First-principles data

Q: What does HSE06 on r2SCAN geometries give for the nearest metal to an H on metal at an O vacancy holding two H (charge 0) in a-InGaZnO4 model prepared by cooling at 3 K/ps (remark: such values missed their lab check; a learned potential made the glass)?
A: The mean absolute ⁶⁷Zn quadrupolar coupling constant C_Q over 4 sites where that atom is Zn is 24.8 MHz, the smallest magnitude of C_Q = e²qQ/h for ⁶⁷Zn among 4 sites where the species is Zn is 14.6 MHz, the highest absolute value of C_Q(⁶⁷Zn) across 4 Zn-occupied sites is 42.3 MHz and the 1σ scatter of absolute ⁶⁷Zn C_Q values over 4 sites occupied by Zn is 12.2 MHz.

Task: estimate the LAK on r2SCAN geometries result for a metal with a share of the trapped electrons at an O vacancy holding one H (charge -1; with two electrons trapped on metals) in a-In–Ga–Zn–O with cation ratio In:Ga:Zn = 1:3:2 (remark: such values missed their lab check; a learned potential made the glass; most sites may ionize in a larger cell; some sites include a lasting rearrangement of the glass; most sites are probably less stable than at charge +1).
Answer: mean absolute ⁶⁷Zn quadrupolar coupling constant C_Q over 5 sites where that atom is Zn 23.8 MHz, smallest magnitude of C_Q = e²qQ/h for ⁶⁷Zn among 5 sites where the species is Zn 12.3 MHz, highest absolute value of C_Q(⁶⁷Zn) across 5 Zn-occupied sites 45.7 MHz and 1σ scatter of absolute ⁶⁷Zn C_Q values over 5 sites occupied by Zn 13.6 MHz

Q: What does r²SCAN give for a metal with a share of the trapped electrons at an O vacancy (charge 0) in a-In–Ga–Zn–O with cation ratio In:Ga:Zn = 1:1:4 (remark: such values missed their lab check; a learned potential made the glass)?
A: The mean absolute ⁶⁷Zn quadrupolar coupling constant C_Q over 13 sites where that atom is Zn is 21.5 MHz, the smallest magnitude of C_Q = e²qQ/h for ⁶⁷Zn among 13 sites where the species is Zn is 5.5 MHz, the highest absolute value of C_Q(⁶⁷Zn) across 13 Zn-occupied sites is 39.0 MHz and the 1σ scatter of absolute ⁶⁷Zn C_Q values over 13 sites occupied by Zn is 10.7 MHz.

Task: estimate the r²SCAN result for the metal atom (of those within 4 Å) whose 1s level changes most at an O vacancy (charge +2) in a-In–Ga–Zn–O with cation ratio In:Ga:Zn = 1:3:6 (remark: such values missed their lab check; a learned potential made the glass; some sites aren't minima in HSE06; some sites include a lasting rearrangement of the glass).
Answer: mean absolute ⁶⁷Zn quadrupolar coupling constant C_Q over 12 sites where that atom is Zn 45.8 MHz, smallest magnitude of C_Q = e²qQ/h for ⁶⁷Zn among 12 sites where the species is Zn 12.5 MHz, highest absolute value of C_Q(⁶⁷Zn) across 12 Zn-occupied sites 58.7 MHz, 1σ scatter of absolute ⁶⁷Zn C_Q values over 12 sites occupied by Zn 14.9 MHz, size of the quadrupole coupling C_Q of ⁶⁷Zn (mean over the 9 sites where it's bonded to 3 O) 53.4 MHz and size of the quadrupole coupling C_Q of ⁶⁷Zn (mean over the 3 sites where it's bonded to 4 O) 23.1 MHz